orthorhombic BaCoLa2O5 in Immm, no. 71 was studied in DFT-r2SCAN, where its mean spins with what they induce (Co) equals 2.92 μB.
hexagonal Ba2Ge3Si4Sr3 in P-62m, no. 189 was studied in DFT-r2SCAN, where its field gradient Vzz (Ba) equals -4.52 ×10²¹ V/m², its field gradient's asymmetry (Ba) equals 0.00, its quadrupole coupling size (Ba) equals 25.8 MHz, its highest NQR line (Ba) equals 12.9 MHz, its field gradient Vzz (Sr) equals -0.94 ×10²¹ V/m² and its field gradient's asymmetry (Sr) equals 0.14.
Within DFT-r2SCAN, IrCuZn in P3m1 is found to have a width of hyperbolic range of 0.00 eV and a mean interband ε2 from 800 to 2500 nm of 26.
orthorhombic As2Na2V in Ibam, no. 72 was studied in DFT-r2SCAN, where its electron mass (along c) equals 0.13 m_e, its electron mass (along a) equals 5.8 m_e and its electron mass (along b) equals 9.8 m_e.
LiIO2F2 in Cmcm was studied in DFT-r2SCAN, where its mean Bader charge (Li) equals 0.93 e, its mean Bader charge (I) equals 2.85 e, its mean Bader charge (O) equals -1.15 e and its mean Bader charge (F) equals -0.74 e.
hexagonal GeN2SbTi4 in P-6m2, no. 187 was studied in DFT-r2SCAN, where its interband ε2 (0.5 eV) equals 38, its interband ε2 (0.75 eV) equals 44, its interband ε2 (1 eV) equals 45, its interband ε2 (1.25 eV) equals 27, its interband ε2 (1.5 eV) equals 22 and its interband ε2 (2 eV) equals 19.
Within r2SCAN+rVV10, triclinic C15H22O3 in P1, no. 1 is found to have an elastic constant (C44) of 4.6 GPa, an elastic constant (C55) of 6.9 GPa, an elastic constant (C66) of 9.6 GPa, an elastic constant (C14) of 0.1 GPa, an elastic constant (C15) of -2.8 GPa and an elastic constant (C16) of 0.3 GPa.
Within r2SCAN shifted to the HSE06 gap, tetragonal Ba2BrO3Y in P4/nmm, no. 129 is found to have a refractive index at long wavelengths of 1.90, an electronic permittivity of 3.59, a refractive index at 589 nm of 1.93, a birefringence at long wavelengths of 0.037, a birefringence at 589 nm of 0.040 and a Abbe number of 39.